Calculated properties

crystal & symmetry & functional & bulk modulus [GPa] \\
\hline
orthorhombic Mg$_{7}$Si$_{8}$O$_{22}$F$_{2}$ & Pnnm & DFT (r2SCAN) & 94 \\
monoclinic Ba$_{6}$Ge$_{2}$O & P2$_{1}$/c & DFT (r2SCAN) & 22 \\